A substitutional antimony impurity at the tin site in chalcopyrite MgSnAs2 (growth conditions most conducive to defect formation) was studied in r²SCAN+rVV10 with HSE06 band edges, where its ΔEf(q = +1) with the Fermi energy at the VBM equals 0.01 eV, its ΔEf(q = 0) with the Fermi energy at the VBM equals 1.13 eV and its ΔEf(q = -1) with the Fermi energy at the VBM equals 2.65 eV.

Within r2SCAN, the (001) surface of MnSn3 in Cmce (ending in 4 Sn over Sn) is found to have an E_vac − EF of 4.21 eV.

Within HSE06, a substitutional tin impurity at the hafnium site adjacent to a nitrogen interstitial defect in baddeleyite-type HfO2 (remark: N_i can rearrange into a lower defect) is found to have a pair binding energy for Fermi level in the middle of the gap (> 0 is attractive) of 0.31 eV and a pair binding energy for neutral defects (> 0 is attractive) of 0.27 eV.

The (001) surface of ZnInGaO4 in Cmcm (ending in half a plane of InO2 over ZnGaO2) was studied in r2SCAN, where its In surface-atom displacement along the outward normal, referenced to the slab center equals -0.28 Å.

Within r²SCAN with HSE06 band edges, a substitutional antimony impurity at the tin site in Ag2SnGeS4 in Pmn21, orthorhombic is found to have an emission bandwidth at 300 K for hole capture by a center of charge 0 of 0.42 eV.

the CsBeAsO4 (100) surface in Pna21, orthorhombic (top layer half a plane of Cs2O2, then BeAs, 2 O, O, O, 2 O, BeAs and Cs2O2) was studied in r2SCAN, where its surface energy equals 0.44 J m-2.

A sulfur-site vacancy in SrAu2S2 in I41/amd, tetragonal (growth conditions most conducive to defect formation) was studied in r²SCAN+rVV10 with HSE06 band edges, where its ΔEf(q = +2) with the Fermi energy at the VBM equals 1.51 eV, its ΔEf(q = +1) with the Fermi energy at the VBM equals 1.60 eV, its ΔEf(q = 0) with the Fermi energy at the VBM equals 1.80 eV, its ΔEf(q = -1) with the Fermi energy at the VBM equals 4.03 eV, its ΔEf(q = -2) with the Fermi energy at the VBM equals 5.85 eV and its ΔEf(q = -3) with the Fermi energy at the VBM equals 8.62 eV.

A substitutional chlorine impurity at the carbon site adjacent to a substitutional gallium impurity at the silicon site in 4H-SiC was studied in HSE06, where its pair binding energy for Fermi level at the valence band maximum (> 0 is attractive) equals 1.86 eV, its pair binding energy for Fermi level in the middle of the gap (> 0 is attractive) equals 2.09 eV, its pair binding energy for Fermi level at the conduction band minimum (> 0 is attractive) equals 0.60 eV and its pair binding energy for neutral defects (> 0 is attractive) equals 3.66 eV.

Within r²SCAN with HSE06 band edges, Bi vacancy in Bi3(TeO6)(BO3) in P63 (in the growth that favours it most) (remark: further charges may be stable) is found to have a ΔEf(q = +1) with the Fermi energy at the VBM of 5.09 eV, a ΔEf(q = 0) with the Fermi energy at the VBM of 5.92 eV, a ΔEf(q = -1) with the Fermi energy at the VBM of 6.99 eV, a ΔEf(q = -2) with the Fermi energy at the VBM of 7.23 eV and a ΔEf(q = -3) with the Fermi energy at the VBM of 8.60 eV.

Within DD-RSH-CAM, Li on Mg's site in MgZrN2 in I41/amd is found to have a transition level ε(0/−) measured from the VBM of 0.00 eV and a transition level ε(0/−) measured down from the CBM of 1.75 eV.

Within r2SCAN, the (001) surface of SrBON in P21/c (ending in O over O and Sr2B2N) is found to have a surface energy of 0.89 J m-2.

A substitutional hydrogen dopant in diamond-cubic Ge in Fd-3m, cubic (growth conditions most conducive to defect formation) was studied in r²SCAN with HSE06 band edges (remark: further charges may be stable), where its formation energy with the Fermi level at midgap equals 3.06 eV.